Calculated properties

As measured, KY3F10 (Fm-3m) has a thermal conductivity of 3 W/(m K) (cubic, 300 K). We ran r²SCAN on cubic KY3F10 (for T = 300 K) and found that its κ_L is 2.9 W m⁻¹ K⁻¹, its isotopically pure lattice thermal conductivity is 2.9 W m⁻¹ K⁻¹, its κ_lat (grain size 100 nm) is 2.2 W m⁻¹ K⁻¹, its thermal diffusivity α (lattice only) is 1.1 mm²/s, its volumetric heat capacity at constant volume is 2.63 MJ/(m³ K) and its anharmonic phonon line width in % of frequency (heat-capacity-weighted average) is 3.7.

When orthorhombic Ag2GeSeS2 in Cmc2_1 is calculated with r²SCAN (remark: without LO-TO splitting), the maximum zone-center phonon frequency (no LO-TO splitting) is 405 cm^-1.

When tetragonal Sr4BiAsO in I4mm is calculated with r²SCAN+rVV10, the average on-site force constant of Sr is 78 N/m, the average on-site force constant of Bi is 67 N/m, the average on-site force constant of As is 63 N/m and the average on-site force constant of O is 105 N/m.

We ran r²SCAN + SOC on tetragonal Cu2CdSnTe4 in I-42m (remark: The undoped crystal's own electrons and holes change the coefficient by 10 μV/K or more up to 10¹⁹ per cm³ at 300 K, up to 10²⁰ at 600 K and up to 10²⁰ at 900 K, and the second set's often at heavier doping and lower temperature too. Those values, of which some even have their sign reversed, hang on the gap, and on giving electrons and holes the same relaxation time. r2SCAN usually makes a gap too narrow. HSE06 gives these bands a gap of 0.51 eV) and found that its thermoelectric power of the undoped crystal parallel to the a axis at 300 K is -95 μV/K, its thermoelectric power of the undoped crystal parallel to the a axis at 600 K is -72 μV/K, its thermoelectric power of the undoped crystal parallel to the a axis at 900 K is -56 μV/K, its Seebeck coefficient S_c of the undoped material at 300 K is -62 μV/K, its Seebeck coefficient S_c of the undoped material at 600 K is -36 μV/K and its Seebeck coefficient S_c of the undoped material at 900 K is -11 μV/K.

We ran HSE06 + SOC on electrons in monoclinic Sn3Se2S2 in C2/m and found that its S at carrier concentration 1e+18 cm⁻³ and T = 600 K is -502 μV/K, its S at carrier concentration 1e+19 cm⁻³ and T = 600 K is -305 μV/K, its S at carrier concentration 1e+20 cm⁻³ and T = 600 K is -126 μV/K and its S at carrier concentration 1e+21 cm⁻³ and T = 600 K is -69 μV/K.

When Mn2InTaO6 in R3 (at 600 K) is calculated with r²SCAN+U, the median free path ℓ of the phonons that carry heat is 25 nm, the median group speed of heat-conducting phonon modes is 3.0 km/s and the median heat-carrier lifetime is 6.1 ps.

When trigonal CaCo2F6 in P-31m is calculated with r²SCAN+U, the 1D u_rms(Ca) at 298 K is 0.090 Å, the 1D u_rms(Co) at 298 K is 0.091 Å and the 1D u_rms(F) at 298 K is 0.115 Å.

We ran r²SCAN+rVV10 on orthorhombic Ba5TeSe4 in Immm (for T = 300 K) and found that its cubic force at classical thermal amplitudes (% of harmonic) is 19, its % of heat-carrying phonon scattering from 4ph processes is 14 and its 100 × κ_C/(κ_P + κ_C) is 5.